{"formula": "BaSrAg4Ge2Si2", "sg": "Amm2, orthorhombic", "xc": "DFT (r2SCAN)", "Ba–neighbour distance averaged over the 16 closest atoms [Å]": 3.455}